* trigonal silver fulminate (AgNCO) [R-3], at p = 4 GPa: r2SCAN static k value 6.3